* zinc-blende cadmium selenide (110) surface, 6.6 Å thick layer: PET-OMat-S (machine-learned potential) specific surface energy 0.3 J m-2
* Ga2TeSe, ultrathin sheet: HSE06@PBE theoretical band gap 2.1 eV